Computed values

Crystal  Symmetry  System  Functional  Remark  A_iso(¹⁷⁷Hf) [MHz]  Axial part (A∥ − A_iso)/2 of the ¹⁷⁷Hf hyperfine tensor [MHz]
monoclinic HfO2  P21/c  La on Hf's site next to Nb on Hf's site, charge +2, spin 1, about C1 symmetry, nucleus: Hf with 7 O at 2.00 to 2.42 Å, 7.44 Å from the atom with the most spin  DD-PBE0 on HSE06 geometries  the isotropic part lacks core polarization  -12.0  0.52